| compound | space group | system | functional | remark | result |
|---|---|---|---|---|---|
| ScPd15Cu4 | P4/mmm, tetragonal | interstitial P atom | DFT (r2SCAN) | - | Eb of one added P atom 0.72 eV; excess volume of the cell with one added P atom over the pristine cell 21.5 Å^3; Δμ_tot of the cell upon incorporation of a single P atom 0.00 μB |
| Ag16Hg7Sn8VSe32 | P1, triclinic | - | r²SCAN+rVV10 | - | ΔHf -0.27 eV/atom |
| Hf5Se4 | I4/m | (120) surface | DFT (r2SCAN) | - | E_surf 0.85 J/m2 |
| Ni15Zn4Al | P4/mmm, tetragonal | (115) face | DFT (r2SCAN) | on (115), O next to Al and Ni, H to Ni | r²SCAN co-adsorption energy of adjacent H2O fragments -1.61 eV |
| Ti2Ta2C3 | C2/m, monoclinic | (001) face | DFT (r2SCAN) | - | workfunction 3.24 eV |
| C49 TiSi2 | - | interstitial Se atom | DFT (r2SCAN) | with the framework broken | Eb of one added Se atom -5.84 eV |
| BiF5 | I4/m, tetragonal | - | r²SCAN+rVV10 | - | net magnetic moment μ 0.00 μB/atom |
| ZnTiNb2O8 | P2 | - | hybrid DFT (HSE06) | - | computed Eg (direct) 4.20 eV |
| zircon-type YAsO4 | I41/amd | - | r²SCAN+rVV10 | - | computed energy band gap 4.77 eV |
| ScPtZn2 | Pmmn, orthorhombic | - | DFT (r2SCAN) | - | crystal density 9.88 g cm⁻³; energy above the convex hull of competing phases 24 meV atom⁻¹; E_coh per atom 3.92 eV/atom; density of states at the Fermi energy 0.39 per eV per atom |
| MgAl2GeN4 | I-42m, tetragonal | - | hybrid DFT (HSE06) | - | computed Eg (direct) 4.74 eV; computed fundamental gap including spin–orbit effects 4.73 eV |
| KPb4Se5 | C2/m | (31-2) surface | r²SCAN+rVV10 | - | workfunction 4.77 eV |
| Pt2Bi3Sb | P21, monoclinic | (010) face | r²SCAN+rVV10 | - | E_surf 0.87 J/m2 |
| γ-CuTi-type TiAg | - | reaction: uptake_O2 | the RPA on a reaction (on r²SCAN's orbitals) | - | RPA-calculated energy liberated on incorporation of O2 11.07 eV per molecule |
| CaCu5-type YCu5 | P6/mmm | (20-21) surface | DFT (r2SCAN) | - | E_surf 1.57 J/m2 |
| KPd4Se2 | Cmmm, orthorhombic | - | DFT (r2SCAN) | - | atomic volume 20.6 Å³/atom |
| LaMg2Cu9 | P63/mmc, hexagonal | (10-10) face | DFT (r2SCAN) | - | workfunction 3.62 eV |
| Li3Cu8 | P-1, triclinic | (-211) face | DFT (r2SCAN) | - | workfunction 4.18 eV |
| Ba(BF4)F | Pmn21, orthorhombic | compare: mixture | DFT (PBEsol) | - | PBEsol band gap 7.81 eV |
| Pd4Au3 | R-3m, rhombohedral | - | DFT (r2SCAN) | - | elastic shear modulus 35 GPa; elastic modulus 98 GPa |
| Cd2Si2SbAs3 | C2, monoclinic | - | hybrid DFT (HSE06) | - | computed Eg (direct) 1.12 eV; computed fundamental gap including spin–orbit effects 1.05 eV |
| Al2CO | R-3m, rhombohedral | interstitial F atom | a hydrogen-like model (on r²SCAN's band mass) | a hydrogen-like estimate | acceptor charge transition level referenced to the VBM 0.07 eV; depth ΔE of the deepest defect level from the closer of Ec and Ev 0.07 eV |
| MnHfBr6 | R3, rhombohedral | - | r²SCAN+rVV10 | - | largest atom-resolved magnetic moment 4.48 μB; magnetisation μ0M 0.00 T; energy gain of the FM state over the most stable alternative spin configuration -1 meV per magnetic atom |
| SbSiTe3 | R-3, rhombohedral | - | r²SCAN+rVV10 | - | ΔHf -0.14 eV/atom |
| Ti6AlSb | Pm-3, cubic | (201) face | DFT (r2SCAN) | - | E_surf 1.74 J/m2 |
| Sn6SiO8 | F-43m | - | hybrid DFT (HSE06) | - | computed Eg (direct) 2.44 eV; computed fundamental gap including spin–orbit effects 2.07 eV |
| ilmenite-type ZnSnO3 | - | - | r²SCAN+rVV10 | - | crystal density 6.83 g cm⁻³; energy above the convex hull of competing phases 47 meV atom⁻¹; E_coh per atom 4.53 eV/atom |
| Bi2Ga4S9 | P21/m, monoclinic | (201) face | r²SCAN+rVV10 | perhaps lowered by a distortion | E_surf 0.42 J/m2 |
| Ca3TeO6 | P21/c | gap: HSE06, wavelength: 589, thickness: 500 | an independent-particle absorption spectrum (r²SCAN, shifted to HSE06's gap) | - | computed absorption onset relative to the band gap 0.51 eV; index of refraction at 589 nm 1.84; double refraction for 589 nm light 0.018 |
| Ru3AuAl4 | Pmmm, orthorhombic | (112) face | DFT (r2SCAN) | - | E_surf 2.11 J/m2 |
| RaBa5Ta36O96 | C2, monoclinic | - | DFT (r2SCAN) | - | crystal density 8.20 g cm⁻³; energy above the convex hull of competing phases 8 meV atom⁻¹; E_coh per atom 7.29 eV/atom |
| Ca4TeS3 | Pm-3m, cubic | - | hybrid DFT (HSE06) | - | computed Eg (direct) 3.03 eV |